DFT results

| Formula | Case | Functional | Remark | Energy of the transition state relative to the gas-phase reactant [eV] |
|---|---|---|---|---|
| reaction MoCp2Cl2* → Mo(cyclo[CCHCHCHCH])CpCl2* + H* on Mo(110) precovered with 5.7 CH3 per nm² | cell cross-section 1.75 nm^2 | RPBE//rev-vdW-DF2 | any barrier to entering the layer is left out | 1.67 |